With scalar-relativistic PBE0, we obtain for a free pair of neutral oxygen and yttrium atoms (lowest-lying state found, central collision (b = 0), energy in the centre-of-mass frame) (remark: not checked against measurements) a turning-point distance for a collision energy of 1 eV of 1.316 angstrom, a turning-point distance for a collision energy of 3 eV of 1.279 angstrom, a turning-point distance for a collision energy of 10 eV of 1.185 angstrom, a turning-point distance for a collision energy of 30 eV of 1.038 angstrom, a turning-point distance for a collision energy of 100 eV of 0.839 angstrom and a turning-point distance for a collision energy of 300 eV of 0.644 angstrom. With scalar-relativistic LDA, we obtain for a free pair of neutral arsenic and gold atoms (lowest-lying state found, central collision (b = 0), energy in the centre-of-mass frame) (remark: not checked against measurements) a turning-point distance for a collision energy of 1000 eV of 0.683 angstrom and a turning-point distance for a collision energy of 3000 eV of 0.505 angstrom. With scalar-relativistic PBE0, we obtain for a free pair of neutral osmium and lead atoms (lowest-lying state found, central collision (b = 0), energy in the centre-of-mass frame) (remark: not checked against measurements; lacks spin-orbit coupling, which matters here) a turning-point distance for a collision energy of 1 eV of 2.028 angstrom, a turning-point distance for a collision energy of 3 eV of 1.952 angstrom, a turning-point distance for a collision energy of 10 eV of 1.793 angstrom, a turning-point distance for a collision energy of 30 eV of 1.575 angstrom and a turning-point distance for a collision energy of 100 eV of 1.295 angstrom. With scalar-relativistic r²SCAN, we obtain for a free pair of neutral argon and lanthanum atoms (lowest-lying state found, central collision (b = 0), energy in the centre-of-mass frame) (remark: not checked against measurements) a turning-point distance for a collision energy of 300 eV of 0.862 angstrom, a turning-point distance for a collision energy of 1000 eV of 0.598 angstrom and a turning-point distance for a collision energy of 3000 eV of 0.4093 angstrom. With scalar-relativistic PBE0, we obtain for a free pair of neutral magnesium and gold atoms (lowest-lying state found, central collision (b = 0), energy in the centre-of-mass frame) (remark: not checked against measurements) a turning-point distance for a collision energy of 1 eV of 1.870 angstrom, a turning-point distance for a collision energy of 3 eV of 1.755 angstrom, a turning-point distance for a collision energy of 10 eV of 1.547 angstrom, a turning-point distance for a collision energy of 30 eV of 1.308 angstrom, a turning-point distance for a collision energy of 100 eV of 1.036 angstrom and a turning-point distance for a collision energy of 300 eV of 0.789 angstrom. Calculations on a free pair of neutral neon and scandium atoms (lowest-lying state found, central collision (b = 0), energy in the centre-of-mass frame) with scalar-relativistic r²SCAN (remark: not checked against measurements) yield a turning-point distance for a collision energy of 1000 eV of 0.3943 angstrom and a turning-point distance for a collision energy of 3000 eV of 0.2409 angstrom. Calculations on a free pair of neutral sulfur and gallium atoms (lowest-lying state found, central collision (b = 0), energy in the centre-of-mass frame) with scalar-relativistic LDA (remark: not checked against measurements) yield a turning-point distance for a collision energy of 1 eV of 1.545 angstrom, a turning-point distance for a collision energy of 3 eV of 1.492 angstrom, a turning-point distance for a collision energy of 10 eV of 1.366 angstrom, a turning-point distance for a collision energy of 30 eV of 1.178 angstrom, a turning-point distance for a collision energy of 100 eV of 0.916 angstrom and a turning-point distance for a collision energy of 300 eV of 0.699 angstrom. Calculations on a free pair of neutral nitrogen and zinc atoms (lowest-lying state found, central collision (b = 0), energy in the centre-of-mass frame) with scalar-relativistic LDA (remark: not checked against measurements) yield a turning-point distance for a collision energy of 1000 eV of 0.3749 angstrom and a turning-point distance for a collision energy of 3000 eV of 0.2319 angstrom. With scalar-relativistic Hartree-Fock, we obtain for a free pair of neutral iron and krypton atoms (lowest-lying state found, central collision (b = 0), energy in the centre-of-mass frame) (remark: not checked against measurements) a turning-point distance for a collision energy of 1000 eV of 0.574 angstrom and a turning-point distance for a collision energy of 3000 eV of 0.3966 angstrom. Calculations on a free pair of neutral gallium and xenon atoms (lowest-lying state found, central collision (b = 0), energy in the centre-of-mass frame) with scalar-relativistic r²SCAN (remark: not checked against measurements) yield a turning-point distance for a collision energy of 1 eV of 2.460 angstrom, a turning-point distance for a collision energy of 3 eV of 2.150 angstrom, a turning-point distance for a collision energy of 10 eV of 1.797 angstrom, a turning-point distance for a collision energy of 30 eV of 1.481 angstrom, a turning-point distance for a collision energy of 100 eV of 1.153 angstrom and a turning-point distance for a collision energy of 300 eV of 0.900 angstrom. With scalar-relativistic Hartree-Fock, we obtain for a free pair of neutral tin and cesium atoms (lowest-lying state found, central collision (b = 0), energy in the centre-of-mass frame) (remark: not checked against measurements) a turning-point distance for a collision energy of 1 eV of 2.679 angstrom, a turning-point distance for a collision energy of 3 eV of 2.430 angstrom, a turning-point distance for a collision energy of 10 eV of 2.022 angstrom, a turning-point distance for a collision energy of 30 eV of 1.671 angstrom, a turning-point distance for a collision energy of 100 eV of 1.306 angstrom and a turning-point distance for a collision energy of 300 eV of 1.020 angstrom. With scalar-relativistic PBE0, we obtain for a free pair of neutral germanium and platinum atoms (lowest-lying state found, central collision (b = 0), energy in the centre-of-mass frame) (remark: not checked against measurements) a turning-point distance for a collision energy of 1000 eV of 0.674 angstrom and a turning-point distance for a collision energy of 3000 eV of 0.4986 angstrom. With scalar-relativistic Hartree-Fock, we obtain for a free pair of neutral neon and calcium atoms (lowest-lying state found, central collision (b = 0), energy in the centre-of-mass frame) (remark: not checked against measurements) a turning-point distance for a collision energy of 1000 eV of 0.3912 angstrom and a turning-point distance for a collision energy of 3000 eV of 0.2378 angstrom. With scalar-relativistic r²SCAN, we obtain for an isolated pair of neutral N and Cr atoms (lowest electronic state found, head-on collision, by centre-of-mass energy) (remark: not checked against measurements) a turning-point distance for a collision energy of 1000 eV of 0.3501 angstrom and a turning-point distance for a collision energy of 3000 eV of 0.2166 angstrom. With scalar-relativistic r²SCAN, we obtain for a free pair of neutral chromium and yttrium atoms (lowest-lying state found, central collision (b = 0), energy in the centre-of-mass frame) (remark: not checked against measurements) a turning-point distance for a collision energy of 1000 eV of 0.578 angstrom and a turning-point distance for a collision energy of 3000 eV of 0.3987 angstrom. Calculations on a free pair of neutral lithium and ruthenium atoms (lowest-lying state found, central collision (b = 0), energy in the centre-of-mass frame) with scalar-relativistic Hartree-Fock (remark: not checked against measurements) yield a turning-point distance for a collision energy of 1 eV of 1.903 angstrom, a turning-point distance for a collision energy of 3 eV of 1.586 angstrom, a turning-point distance for a collision energy of 10 eV of 1.236 angstrom, a turning-point distance for a collision energy of 30 eV of 0.966 angstrom, a turning-point distance for a collision energy of 100 eV of 0.707 angstrom and a turning-point distance for a collision energy of 300 eV of 0.500 angstrom.